Calculated properties

r2SCAN+rVV10 run on orthorhombic Sn2K2RbBr7 (Imm2) finished: a-axis hole mass mh,a = 0.20 m_0, hole effective mass along c = 1.3 m_0
r2SCAN+rVV10 run on orthorhombic ZnCaSrSbAs (Cmc21) finished: a-axis hole mass mh,a = 0.11 m_0, hole effective mass along c = 0.58 m_0, hole effective mass along the b axis = 0.59 m_0
r2SCAN run on Ba2AgCuSe2F2 (P-4m2) finished: in-plane (ab) hole effective mass = 0.73 m_0
r2SCAN+rVV10 run on SrIBr (C2/m) finished: effective hole mass along a direction tilted 14° from the normal to the b–c plane = 0.70 m_0, hole band mass in a direction inclined at 14° to [001] = 2.5 m_0, hole effective mass along the b axis = 2.9 m_0
r2SCAN run on rhombohedral PmBN2 (R-3c) finished: in-plane (ab) hole effective mass = 1.5 m_0, hole effective mass along c = 1.1 m_0
r2SCAN+rVV10 run on triclinic C18H28N4O8 (P-1) finished: mh* (17° from b) = 6.8 m_0, effective hole mass along a direction tilted 20° from the normal to the b–c plane = 12 m_0, hole mass along an axis tilted 16° from [1−11] = 24 m_0
r2SCAN+rVV10 run on triclinic RuTlKO4 (P-1) finished: effective hole mass along a direction tilted 20° from the normal to the b–c plane = 6.1 m_0, hole mass along an axis tilted 24° from [011] = 12 m_0, hole mass along an axis tilted 6° from [11−1] = 17 m_0
r2SCAN+rVV10 run on orthorhombic NbAgRb2Se4 (Fddd) finished: a-axis hole mass mh,a = 0.76 m_0, hole effective mass along the b axis = 1.8 m_0, hole effective mass along c = 4.0 m_0